We ran HSE06 on AgAl₂Co (space group Fm3̄m) and found that its DOS within ~0.2 eV of EF is 0.393 states/eV per atom and its Fermi-surface average of vF is 8.109 10⁵ m/s.
We ran PBEsol on the (100) surface of BaZrIr (space group P4/nmm) (11.7 Å film) and found that its DOS within ~0.2 eV of EF is 1.180 states/eV per atom.
We ran LDA on a (1 0 0)-oriented surface of Al₈Mo₃ (space group C2/m) (13.5 Å film) and found that its DOS within ~0.2 eV of EF is 0.463 states/eV per atom.
When a (1 0 0)-oriented surface of IrRh₃ (space group I4/mmm) (7.6 Å film) is calculated with PBEsol, the DOS within ~0.2 eV of EF is 1.812 states/eV per atom.